GGA-PBEsol run on GaAl2Sb3 [Cm], (010) surface, 13.0 Å film finished: mean distance to the nearest neighbour = 2.649 Å, distance between the film's outermost nuclei = 11.46 Å, shortest distance between two atoms = 2.628 Å
GGA-PBEsol run on CaLaAlO4 [I4mm] finished: formation energy = -3.29 eV/atom
PET-OMat-S (machine-learned potential) run on Al6PSb5 [Pm] finished: bulk modulus = 52 GPa
r²SCAN run on RuC₂ [No. 59], (100)-oriented surface, t_film = 5.1 Å (remark: doubtful: the cells may differ in a second way, such as a distortion that only some of them made, so their differences needn't come from the stated change) finished: distance between the film's outermost nuclei = 3.527 Å
PBE+D3(BJ) run on SbBr₃ [No. 148], ultrathin sheet, 4 ML finished: cleavage energy = 0.19 J/m2
GGA-PBE run on Zn₂SSe [No. 115], neutral zinc self-interstitial (Znᵢ), 32-atom supercell finished: calculated widest gap near the Fermi level = 0.977 eV, calculated gap between filled and empty levels = 0.000 eV
HSE06@PBE run on β-GaS [P63/mmc], sheet, 2 layers finished: electron affinity = 3.67 eV
GGA-PBE run on HfZrO₄ [No. 11], neutral hafnium vacancy (V_Hf), 24-atom supercell finished: largest spin moment on one atom = 0.588 μB
LDA run on In4Ga4AsP7 [Pm] (remark: doubtful: it includes the strain energy of another functional's geometry) finished: energy of mixing from InGaAs2 and InGaP2 in the Amm2 structure = 1.181 meV/atom
AM05 run on BAlN₂, (112̄0) thin film, ca. 9 Å thick, in the ordered crystal's own setting (remark: doubtful) finished: electron affinity = 3.15 eV
GGA-PBE run on AlSb [F-43m], (110) surface, 8.7 Å film finished: calculated smallest direct gap = 1.225 eV; vs lab value: bulk AlSb (F-43m): smallest direct gap 2.22 eV (300 K, optical)
r²SCAN run on WMoC₂ [No. 187] finished: volume = 10.4 Å³/atom